DFT results

DFT (r2SCAN) predicts that HgZn$_{3}$V$_{12}$N$_{2}$ (I4mm, No. 107) has a density of 7.525 g cm⁻³, an average nearest-neighbor distance of 2.260 Å, a lattice parameter a of 5.712 Å, a c lattice constant of 14.02 Å, a mean interatomic distance between zinc and its 12 nearest neighbouring atoms of 2.719 Å and a mean interatomic distance between mercury and its 12 nearest neighbouring atoms of 2.797 Å.

DFT (r2SCAN) predicts that GaAlInP$_{3}$ (Cm, No. 8) has a density of 3.781 g cm⁻³, an average nearest-neighbor distance of 2.321 Å, a lattice parameter a of 13.42 Å, a length of lattice vector b of 3.937 Å, a c lattice constant of 11.29 Å and a conventional-cell β of 116.3 °.

DFT (r2SCAN) predicts that IrNiCu2Ag3 (Cm) has a density of 11.73 g cm⁻³, an average nearest-neighbor distance of 2.573 Å, a lattice parameter a of 9.345 Å, a length of lattice vector b of 2.689 Å, a c lattice constant of 7.907 Å and a conventional-cell β of 91.30 °.

DFT (PBEsol) gives V$_{3}$K$_{2}$RbCl$_{18}$ (Imm2, No. 44) a density of 2.364 g cm⁻³, an average nearest-neighbor distance of 2.394 Å, a lattice parameter a of 6.850 Å, a length of lattice vector b of 20.45 Å, a c lattice constant of 9.573 Å and a mean interatomic distance between potassium and its 12 nearest neighbouring atoms of 3.390 Å.

DFT (r2SCAN) predicts that In$_{2}$Mn$_{2}$NbTa$_{3}$ (I4/mmm, No. 139) has a density of 11.93 g cm⁻³, an average nearest-neighbor distance of 2.690 Å, a lattice parameter a of 5.902 Å, a c lattice constant of 15.59 Å, a mean interatomic distance between niobium and its 4 nearest neighbouring atoms of 2.620 Å and a mean interatomic distance between tantalum and its 4 nearest neighbouring atoms of 2.604 Å.

DFT (r2SCAN) predicts that CdC2N2S2 (C2/c) has a density of 2.857 g cm⁻³, an average nearest-neighbor distance of 1.472 Å, a lattice parameter a of 13.37 Å, a length of lattice vector b of 5.563 Å, a c lattice constant of 7.179 Å and a conventional-cell β of 95.49 °.

DFT (r2SCAN) predicts that Y4As2SbBi (P2/m) has a density of 6.297 g cm⁻³, an average nearest-neighbor distance of 2.979 Å, a lattice parameter a of 7.368 Å, a length of lattice vector b of 4.253 Å, a c lattice constant of 7.454 Å and a conventional-cell β of 109.2 °.

DFT (PBEsol) predicts that Sn$_{2}$Cu$_{3}$PdCo$_{2}$ (Fmmm, No. 69) has a density of 9.997 g cm⁻³, an average nearest-neighbor distance of 2.608 Å, a lattice parameter a of 7.644 Å, a length of lattice vector b of 7.698 Å, a c lattice constant of 14.73 Å and a mean interatomic distance between cobalt and its 12 nearest neighbouring atoms of 2.666 Å.

DFT (PBEsol) predicts that Ni$_{2}$SnSe$_{2}$S (C2/m, No. 12) has a density of 6.669 g cm⁻³, an average nearest-neighbor distance of 2.350 Å, a lattice parameter a of 11.86 Å, a length of lattice vector b of 7.068 Å, a c lattice constant of 5.066 Å and a conventional-cell β of 91.10 °.

DFT (r2SCAN) predicts that CaMgLaPt2 (F222) has a density of 8.424 g cm⁻³, an average nearest-neighbor distance of 2.872 Å, a mean interatomic distance between magnesium and its 8 nearest neighbouring atoms of 2.926 Å and a mean interatomic distance between calcium and its 8 nearest neighbouring atoms of 2.926 Å.

hybrid DFT (HSE06) predicts that CdMnMg$_{2}$S$_{2}$Te$_{2}$ (Cm, No. 8) has a density of 3.952 g cm⁻³, an average nearest-neighbor distance of 2.554 Å, a lattice parameter a of 13.97 Å, a length of lattice vector b of 8.661 Å, a c lattice constant of 10.20 Å and a conventional-cell β of 133.2 °.

DFT (r2SCAN) predicts that LaYTa2O8 (C2) has a density of 7.608 g cm⁻³, an average nearest-neighbor distance of 1.977 Å, a lattice parameter a of 7.119 Å, a length of lattice vector b of 11.21 Å, a c lattice constant of 5.116 Å and a conventional-cell β of 129.9 °.

hybrid DFT (HSE06) gives Ga$_{2}$In$_{2}$CdZnSe$_{4}$Te$_{4}$ (C2, No. 5) a density of 5.331 g cm⁻³, an average nearest-neighbor distance of 2.536 Å, a lattice parameter a of 8.817 Å, a length of lattice vector b of 11.50 Å, a c lattice constant of 8.437 Å and a conventional-cell β of 90.48 °.

DFT (r2SCAN) gives Sn$_{2}$Ba$_{2}$S$_{3}$O$_{3}$ (Fmmm, No. 69) a density of 5.553 g cm⁻³, an average nearest-neighbor distance of 2.431 Å, a lattice parameter a of 8.236 Å, a length of lattice vector b of 9.374 Å, a c lattice constant of 10.17 Å and a mean interatomic distance between oxygen and its 2 nearest neighbouring atoms of 2.090 Å.

DFT (r2SCAN) predicts that Ni$_{2}$Nb$_{5}$MnTa$_{4}$ (C2/m, No. 12) has a density of 11.49 g cm⁻³, an average nearest-neighbor distance of 2.667 Å, a lattice parameter a of 8.812 Å, a length of lattice vector b of 5.246 Å, a c lattice constant of 8.921 Å and a conventional-cell β of 107.5 °.

DFT (r2SCAN) gives Nb6TeSe (Pm-3) a density of 8.990 g cm⁻³, an average nearest-neighbor distance of 2.668 Å, a lattice parameter a of 5.206 Å, a mean interatomic distance between tellurium and its 12 nearest neighbouring atoms of 2.914 Å and a mean interatomic distance between selenium and its 12 nearest neighbouring atoms of 2.907 Å.

DFT (r2SCAN) gives Ti3MoGe8 (Pm) a density of 6.866 g cm⁻³, an average nearest-neighbor distance of 2.621 Å, a lattice parameter a of 6.327 Å, a length of lattice vector b of 3.523 Å, a c lattice constant of 8.925 Å and a conventional-cell β of 93.92 °.

DFT (r2SCAN) gives Ca2AlGa3B4O14 (R3) a density of 2.964 g cm⁻³, an average nearest-neighbor distance of 1.545 Å, a lattice parameter a of 4.873 Å, a c lattice constant of 47.70 Å, a mean interatomic distance between aluminum and its 4 nearest neighbouring atoms of 1.754 Å and a mean interatomic distance between gallium and its 4 nearest neighbouring atoms of 1.838 Å.

hybrid DFT (HSE06) predicts that SrAs$_{2}$S$_{6}$ (P$\bar{3}$1m, No. 162) has a density of 3.394 g cm⁻³, an average nearest-neighbor distance of 2.413 Å, a lattice parameter a of 6.058 Å, a c lattice constant of 6.616 Å and a mean interatomic distance between arsenic and its 6 nearest neighbouring atoms of 2.338 Å.

DFT (PBEsol) predicts that Ni$_{3}$Cu$_{3}$Pt$_{2}$Fe$_{2}$ (Pm, No. 6) has a density of 11.95 g cm⁻³, an average nearest-neighbor distance of 2.481 Å, a lattice parameter a of 4.506 Å, a length of lattice vector b of 2.611 Å, a c lattice constant of 10.37 Å and a conventional-cell β of 98.38 °.

DFT (r2SCAN) predicts that PbSi$_{2}$Ge$_{2}$O$_{9}$ (Ama2, No. 40) has a density of 5.092 g cm⁻³, an average nearest-neighbor distance of 1.754 Å, a lattice parameter a of 9.672 Å, a length of lattice vector b of 6.413 Å, a c lattice constant of 11.62 Å and a mean interatomic distance between silicon and its 4 nearest neighbouring atoms of 1.698 Å.

DFT (PBEsol) gives Fe4Ru8MgInGa2 (I4/mmm) a density of 10.16 g cm⁻³, an average nearest-neighbor distance of 2.557 Å, a lattice parameter a of 5.969 Å, a c lattice constant of 12.03 Å, a mean interatomic distance between indium and its 14 nearest neighbouring atoms of 2.801 Å and a mean interatomic distance between magnesium and its 14 nearest neighbouring atoms of 2.770 Å.

rev-vdW-DF2 predicts that MoOI$_{3}$Cl (Cm, No. 8) has a density of 5.164 g cm⁻³, an average nearest-neighbor distance of 2.378 Å, a lattice parameter a of 13.36 Å, a length of lattice vector b of 3.768 Å, a c lattice constant of 9.174 Å and a conventional-cell β of 132.6 °.

hybrid DFT (HSE06) gives Cd$_{3}$ZnHg$_{2}$Mg$_{2}$S$_{8}$ (Pm, No. 6) a density of 4.761 g cm⁻³, an average nearest-neighbor distance of 2.468 Å, a lattice parameter a of 7.101 Å, a length of lattice vector b of 4.088 Å, a c lattice constant of 13.53 Å and a conventional-cell β of 100.1 °.

DFT (r2SCAN) predicts that GaBAl$_{6}$N$_{4}$As$_{4}$ (P1, No. 1) has a density of 4.195 g cm⁻³, an average nearest-neighbor distance of 1.961 Å, a lattice parameter a of 6.597 Å, a length of lattice vector b of 6.629 Å, a c lattice constant of 6.959 Å and a ⟨d$_{NN}$⟩ for Ga of 1.988 Å.

DFT (r2SCAN) predicts that Pt$_{2}$Nb$_{3}$TiTa$_{2}$ (C2, No. 5) has a density of 13.15 g cm⁻³, an average nearest-neighbor distance of 2.634 Å, a lattice parameter a of 7.302 Å, a length of lattice vector b of 7.297 Å, a c lattice constant of 5.112 Å and a conventional-cell β of 90.12 °.

DFT (r2SCAN) gives Au$_{4}$Co$_{16}$Ti$_{3}$Sc (P$\bar{4}$3m, No. 215) (remark: doubtful) a density of 10.33 g cm⁻³, an average nearest-neighbor distance of 2.493 Å, a lattice parameter a of 6.756 Å, a mean interatomic distance between titanium and its 16 nearest neighbouring atoms of 2.822 Å and a mean interatomic distance between scandium and its 16 nearest neighbouring atoms of 2.860 Å.

DFT (PBEsol) gives PuTa2Rh9 (P-3m1) a density of 14.45 g cm⁻³, an average nearest-neighbor distance of 2.720 Å, a lattice parameter a of 5.491 Å, a c lattice constant of 6.742 Å, a mean interatomic distance between plutonium and its 12 nearest neighbouring atoms of 2.767 Å and a mean interatomic distance between tantalum and its 12 nearest neighbouring atoms of 2.738 Å.

hybrid DFT (HSE06) predicts that Ba$_{2}$Ca$_{2}$Cd$_{2}$AsPBi$_{2}$ (Cm, No. 8) has a density of 5.854 g cm⁻³, an average nearest-neighbor distance of 2.980 Å, a lattice parameter a of 18.75 Å, a length of lattice vector b of 4.582 Å, a c lattice constant of 7.285 Å and a conventional-cell β of 90.18 °.

DFT (PBEsol) gives AlInGa10P8As4 (Cm) a density of 4.487 g cm⁻³, an average nearest-neighbor distance of 2.377 Å, a lattice parameter a of 39.04 Å, a length of lattice vector b of 3.932 Å, a c lattice constant of 6.786 Å and a conventional-cell β of 99.90 °.

rev-vdW-DF2 predicts that SbAs$_{3}$Te$_{3}$ (Cm, No. 8) has a density of 6.295 g cm⁻³, an average nearest-neighbor distance of 2.849 Å, a mean interatomic distance between antimony and its 3 nearest neighbouring atoms of 2.771 Å and a mean interatomic distance between arsenic and its 3 nearest neighbouring atoms of 2.830 Å.

DFT (r2SCAN) gives Co$_{8}$CN$_{3}$ (C2/m, No. 12) a density of 8.117 g cm⁻³, an average nearest-neighbor distance of 1.867 Å, a lattice parameter a of 8.515 Å, a length of lattice vector b of 5.630 Å, a c lattice constant of 6.156 Å and a conventional-cell β of 133.2 °.